DFT results

Compound	Case	Theory	Remark	Result
W(110) (clean surface)	reaction MoO2Br2 → MoO2Br* + Br* at a full inhibitor layer of (dimethylamino)trimethylsilane (bound by SiMe3(NMe2) → SiC5H14N* + ½ H2; 2.0 per nm²), 1.48 nm² cell, gas at 10 Pa	transition-state theory on optB88-vdW//r2SCAN+rVV10	not checked against measurements; a higher saddle may lie on the way; with estimated vibrations	activation energy of the reaction from the adsorbed state, from the local Arrhenius slope at 400 °C 0.43 eV; log10 of the first-order rate constant for reaction of the adsorbed species, in s⁻¹, at 400 °C 10.0; common logarithm of the rate coefficient for the reverse process (per second) at 400 °C 11.6; log10 of the site-normalized forward reaction rate in s⁻¹ at 400 °C, treating the reaction as irreversible 4.1
O-precovered Ru(0001) (θ = 0.25 ML, hcp hollows, 2×2 structure)	reaction [C6H5N]* + Hf(NMe2)4 → NMe2* + [C6H5N]Hf(NMe2)3 (Hf(NMe2)4 = tetrakis(dimethylamido)hafnium) at a full inhibitor layer of aniline (bound by aniline → C6H6N* + ½ H2; 4.0 per nm²), less one molecule per cell,, 1.76 nm² cell	r2SCAN+rVV10	not checked against measurements; the top may be a constrained point on the way into the layer	apparent activation energy relative to the separated reactants 1.11 eV; barrier height measured from the adsorbed state 2.30 eV
amorphous SiO2 with 4.1 OH per nm², carrying the product of O-H* + Ru(acac)2(CO)2 → O-Ru(acac)(CO)2* + Hacac	reaction Ru(acac)(CO)2* + H2 → RuH(CO)2* + Hacac, 1.45 nm² cell, gas at 10 Pa	transition-state theory on r2SCAN+rVV10	not checked against measurements; one patch of a glass that a learned potential made; the precursor's own reaction is doubtful; the slab has a lower form	activation energy of the reaction from the adsorbed state, from the local Arrhenius slope at 250 °C 0.78 eV; log10(A / s⁻¹) for the reaction from the adsorbed state at 250 °C 12.2; log10 of the first-order rate constant for reaction of the adsorbed species, in s⁻¹, at 250 °C 4.7; common logarithm of the rate coefficient for the reverse process (per second) at 250 °C 4.0; Ea,des of the gaseous product at 250 °C (Arrhenius) 1.48 eV; log10 A (s⁻¹) for desorption of the gaseous product at 250 °C 18.4
bare Cu(111)	reaction C8H20NSi* → CH2* + C7H18NSi* at a full inhibitor layer of butyl(dimethylamino)dimethylsilane (bound by SiMe2(nBu)(NMe2) → SiC8H20N* + ½ H2; 1.3 per nm²), 1.48 nm² cell	r2SCAN+rVV10	this method missed its lab check on layers' densities and losses; other bonds change too; the products may lie far above their lowest places	energy of reaction to the adsorbed products 1.16 eV
non-crystalline HfO2 with 6.7 surface OH groups per square nanometer	reaction [C2H5S2]* + HfCl4 → Cl* + [C2H5S2]HfCl3 at a full inhibitor layer of 1,2-ethanedithiol (bound by ethanedithiol + OH* → C2H5S2* + H2O; 3.3 per nm²), 1.19 nm² cell	optB88-vdW//r2SCAN+rVV10	not checked against measurements; an unconfirmed saddle; one patch of a glass that a learned potential made	apparent activation energy relative to the separated reactants -0.69 eV; barrier height measured from the adsorbed state 0.51 eV
bare TiN(100) surface	reaction [C2H6N]* + WCl5 → Cl* + [C2H6N]WCl4* at a full inhibitor layer of bis(dimethylamino)dimethylsilane (bound by SiMe2(NMe2)2 → SiC4H12N* + C2H6N*; 1.1 per nm²), 1.78 nm² cell, gas at 10 Pa	transition-state theory on optB88-vdW//r2SCAN+rVV10	not checked against measurements; from a constrained structure, not a true saddle; its electronic state is in doubt; no saddle was found; with estimated vibrations	log10 of the reactive sticking coefficient at 400 °C 0.0
non-crystalline Al2O3 with 7.2 surface OH groups per square nanometer	reaction [C2H5S2]* + MoCl5 → Cl* + [C2H5S2]MoCl4 at a full inhibitor layer of 1,2-ethanedithiol (bound by ethanedithiol + OH* → C2H5S2* + H2O; 2.7 per nm²), 1.11 nm² cell	optB88-vdW//r2SCAN+rVV10	not checked against measurements; one patch of a glass that a learned potential made; the slab has a lower form	reaction energy from the separated reactants to the adsorbed products -1.83 eV
Rh(111) (clean surface)	RuO4 adsorbed, 0.99 nm² cell	r2SCAN+rVV10	a bond of the adsorbed molecule is much longer than in the gas; r2SCAN+rVV10's magnetism here may be an artefact	Δμz of the cell on adsorption, with z along the outward normal and positive meaning positive end outward -0.24 e Å; Δφ on adsorption 0.44 eV; shift in the adsorption energy due to zero-point vibrations -0.03 eV; entropy of adsorption in the harmonic approximation at 250 °C and 1 bar -173 J/(mol K)
non-crystalline RuO2 skin on Ru(0001) carrying 3.8 OH groups per nm² (native oxide of ruthenium, modelled)	reaction C2H3O2* + H2O → AcOH + OH* at a full inhibitor layer of acetic acid (bound by AcOH + OH* → C2H3O2* + H2O; 3.8 per nm²), 1.57 nm² cell	rev-vdW-DF2//r2SCAN+rVV10	r2SCAN+rVV10 missed its lab check on layers' densities and losses; its electronic state is in doubt; one patch of a glass that a learned potential made	ΔE, separated reactants → separated products, annealed surface 0.54 eV
(0001) facet of hexagonal La2O3 bearing 10.0 hydroxyl (OH) groups per square nanometer	reaction O-H* + Hf(NMe2)4 → O-Hf(NMe2)3* + HNMe2 (Hf(NMe2)4 = tetrakis(dimethylamido)hafnium), 1.20 nm² cell, gas at 10 Pa	transition-state theory on HSE06-D3(BJ)//r2SCAN+rVV10	r2SCAN+rVV10 missed its lab check on sticking probabilities; a lower path may exist; includes a rearrangement of the surface; other bonds change too; the slab has a lower form; the surface has many forms, and lower ones may exist	log10(net TOF / s⁻¹) at 150 °C, without competing reactions 4.1; log10(net TOF / s⁻¹) at 250 °C, without competing reactions 4.1; log10(net TOF / s⁻¹) at 350 °C, without competing reactions 4.0; log10(net TOF / s⁻¹) at 450 °C, without competing reactions 4.0
bare NiAl(110) surface	reaction Hf(NMe2)4 → Hf(NMe2)3* + NMe2* (Hf(NMe2)4 = tetrakis(dimethylamido)hafnium) at a full inhibitor layer of butanethiol (bound by BuSH → C4H9S* + ½ H2; 6.5 per nm²), less one molecule per cell,, 0.92 nm² cell, gas at 10 Pa	transition-state theory on rev-vdW-DF2//r2SCAN+rVV10	not checked against measurements; a lower path may exist; a surface atom is drawn up, over an unknown barrier; an inhibitor lifts off the surface, over an unknown barrier; an unconfirmed saddle; includes a rearrangement of the surface; the inhibitors move aside, over an unknown barrier; the reference layer relaxed to a lower form; with estimated vibrations	activation energy of the reaction from the adsorbed state, from the local Arrhenius slope at 250 °C 2.60 eV; log10 of the first-order rate constant for reaction of the adsorbed species, in s⁻¹, at 250 °C -16.5; log10 of the site-normalized forward reaction rate in s⁻¹ at 250 °C, treating the reaction as irreversible -25.5